{"compound": "hexagonal lanthanum oxide", "system": "Pd_La center", "method": "G0W0@r2SCAN + r2SCAN relaxation energies", "remark": "less sure for a partly filled d or f shell; r2SCAN misplaces the host's 4f levels; a charge may not be stable; the host's gap may be too narrow; not converged with the cell's size; not checked against measurements", "transition level above valence band (+3/+2) [eV]": 0.69}
{"compound": "tetragonal lead titanate", "system": "Ru_Ti center", "method": "r2SCAN with HSE06 band edges", "remark": "less sure for a partly filled d or f shell; a charge may not be stable; the host's gap is unsure", "transition level above valence band (+2/+1) [eV]": 0.06, "transition level below conduction band (+2/+1) [eV]": 2.99, "transition level above valence band (0/-1) [eV]": 1.97, "transition level below conduction band (0/-1) [eV]": 1.09, "transition level above valence band (-1/-2) [eV]": 2.20, "transition level below conduction band (-1/-2) [eV]": 0.86}
{"compound": "alpha-quartz silica", "space_group": "P3221", "system": "Fe_Si center, ground-state structure at each charge state q", "method": "HSE06 hybrid DFT", "remark": "not checked against measurements", "transition level above valence band (+1/0) [eV]": 0.45, "pressure coefficient of the transition level's height above the valence band (+1/0) [meV/GPa]": 72, "pressure coefficient of the transition level's depth below the conduction band (+1/0) [meV/GPa]": 33}
{"compound": "silicon-I", "system": "Re_Si center, spin state with total moment 2 μB for defect charge +1 and 1 μB for defect charge 0", "method": "HISS", "remark": "this method missed its lab check", "transition level above valence band (+1/0) [eV]": 0.24, "transition level below conduction band (+1/0) [eV]": 1.18, "experimental value": "Si (Fd-3m): defect level below the conduction band 0.35 eV (single crystal, for Re, donor, DLTS)"}
{"compound": "cubic boron arsenide", "system": "Sb_B center", "method": "G0W0@r2SCAN + r2SCAN relaxation energies", "remark": "an unsure finite-size correction; not converged with the cell's size; not checked against measurements", "transition level above valence band (+2/+1) [eV]": 1.05}
{"compound": "zincblende indium phosphide", "space_group": "F-43m", "system": "Si_In center", "method": "r2SCAN+rVV10 with HSE06 band edges + a hydrogenic model with r2SCAN's band mass", "remark": "this method missed its lab check", "transition level above valence band (+1/0) [eV]": 1.41, "transition level below conduction band (+1/0) [eV]": 0.01, "experimental value": "InP (F-43m): defect level below the conduction band 7 meV (for Si, donor)"}
{"compound": "monoclinic hafnium oxide", "space_group": "P21/c", "system": "Ti_i center, spin state with total moment 0 μB for defect charge +4 and 1 μB for defect charge +3", "method": "r2SCAN meta-GGA", "remark": "this method missed its lab check", "transition level above valence band (+4/+3) [eV]": 1.63, "transition level below conduction band (+4/+3) [eV]": 2.95}
{"compound": "β-silicon nitride", "system": "Nb_Si center, spin state with total moment 1 μB for defect charge -2 and 0 μB for defect charge -3", "method": "DD-r2SCAN", "remark": "one charge is never the lowest (negative U)", "transition level above valence band (-2/-3) [eV]": 6.48, "transition level below conduction band (-2/-3) [eV]": 0.47}